## ZnO in P63mc, no. 186, B4 structure, tensile axis ∥ [10-10], uniaxial stress state
r2SCAN meta-GGA results
Zn-O bond length (most elongated bond of this type) under a tensile strain of 12.5%: 2.021 angstrom
Zn-O bond length (most elongated bond of this type) under a tensile strain of 13.8%: 2.027 angstrom
Zn-O bond length (most elongated bond of this type) under a tensile strain of 14.5%: 2.031 angstrom
Zn-O bond length (most elongated bond of this type) under a tensile strain of 15%: 2.033 angstrom